orthorhombic sodium antimonate [Cmcm, orthorhombic]; r2SCAN; bulk modulus K: 100 GPa
GaAlO3 [Pna21]; r2SCAN; bulk modulus K: 210 GPa
tetragonal Mg2FeZnGe2 [P4/nmm, tetragonal]; r2SCAN; bulk modulus K: 75 GPa
orthorhombic ordered Co2Ge0.5Si0.5 [Pmn2_1, orthorhombic]; r2SCAN; bulk modulus K: 218 GPa
NiRh3Al4 [I4/mmm]; r2SCAN; bulk modulus K: 204 GPa
tetragonal iron(III) tantalate [I4_1/a, tetragonal]; r2SCAN; bulk modulus K: 231 GPa
rhombohedral V11As12 [R-3, rhombohedral]; r2SCAN; bulk modulus K: 103 GPa
hexagonal Li2MgTi3Sb2Te3 [P6_3mc, hexagonal]; r2SCAN; bulk modulus K: 54 GPa
tetragonal Hf2Co2Al [P4/mbm, tetragonal]; r2SCAN; bulk modulus K: 139 GPa
monoclinic Fe3O2F5 [P2_1/c, monoclinic]; r2SCAN+U; bulk modulus K: 98 GPa
monoclinic Na13Sn4TcO18 [C2, monoclinic]; r2SCAN+rVV10; bulk modulus K: 81 GPa
hexagonal HfTc4C5 [P6_3/mmc, hexagonal]; r2SCAN; bulk modulus K: 340 GPa
LiBe3BO5 [P21]; r2SCAN; bulk modulus K: 205 GPa
triclinic Fe9(OH)27·5H2O [P1, triclinic]; r2SCAN+U+rVV10; bulk modulus K: 35 GPa
Ba2CoFe2O7 [P-421m]; r2SCAN+U; bulk modulus K: 82 GPa
rhombohedral Cs2KCr3H12 [R-3m, rhombohedral]; r2SCAN; bulk modulus K: 29 GPa
rhombohedral Zr5Al2C3 [R-3m, rhombohedral]; r2SCAN; bulk modulus K: 142 GPa
rhombohedral NiCr2GeO6 [R3, rhombohedral]; r2SCAN+U; bulk modulus K: 229 GPa
tetragonal Li2AcV2O6 [P4/mmm, tetragonal]; r2SCAN; bulk modulus K: 179 GPa
MnMoO4 [Pnma]; r2SCAN; bulk modulus K: 52 GPa
OsSbTe [P21/c]; r2SCAN+rVV10; bulk modulus K: 132 GPa
CaBi2SnO8 [P2]; r2SCAN; bulk modulus K: 130 GPa
rhombohedral Ga7Al4As11 [R3m, rhombohedral]; r2SCAN; bulk modulus K: 74 GPa
tetragonal NdMn2SnSi [I4mm, tetragonal]; r2SCAN; bulk modulus K: 77 GPa
As4Te4ICl3 [R3m]; r2SCAN+rVV10; bulk modulus K: 26 GPa
hexagonal RbBa3Ni2Ir2O12 [P-6m2, hexagonal]; r2SCAN; bulk modulus K: 109 GPa
hexagonal Ba2LaTi3H3O6 [P6_3/mmc, hexagonal]; r2SCAN; bulk modulus K: 130 GPa
chalcopyrite zinc germanium arsenide [I-42d, tetragonal]; r2SCAN+rVV10; bulk modulus K: 73 GPa
Ti2MoFe6 [P63/mmc]; r2SCAN; bulk modulus K: 162 GPa
triclinic Na4CrOsW2O12 [P-1, triclinic]; r2SCAN+U; bulk modulus K: 144 GPa
tetragonal Ru2OsO6 [P4_2/mnm, tetragonal]; r2SCAN; bulk modulus K: 272 GPa
orthorhombic Sc2VCr2Ge4 [Pnma, orthorhombic]; r2SCAN; bulk modulus K: 91 GPa